{"compound": "a-In–Ga–Zn–O with cation ratio In:Ga:Zn = 3:2:1", "system": "O atom (bonded to 1 In and 2 Ga; 3.83 Å from the defect) at interstitial H (charge +1; as a hydroxyl; nearest metals Zn at 2.4 Å, In at 2.6 Å, Zn at 2.8 Å, Ga at 3.2 Å and Ga at 3.4 Å)", "method": "LAK on r2SCAN geometries", "remark": "such values missed their lab check; a learned potential made the glass; the sign means little, as η is near 1", "oxygen-17 quadrupolar coupling C_Q [MHz]": 3.99}
{"compound": "a-In–Ga–Zn–O with cation ratio In:Ga:Zn = 1:2:1", "system": "O atom (neighbours Ga at 1.88 Å (which has 4 O), Ga at 1.99 Å (4 O), Zn at 2.11 Å (4 O), Ga at 2.12 Å (4 O); 3.59 Å from the defect) at interstitial H (charge -1; as H on metal; nearest metals Ga at 1.6 Å, In at 2.1 Å, Zn at 2.9 Å, Zn at 3.4 Å and Zn at 3.4 Å)", "method": "r²SCAN", "remark": "such values missed their lab check; a learned potential made the glass; usually not the lowest form at this charge; includes a lasting rearrangement of the glass", "oxygen-17 quadrupolar coupling C_Q [MHz]": 2.61, "electric field gradient asymmetry parameter": 0.60}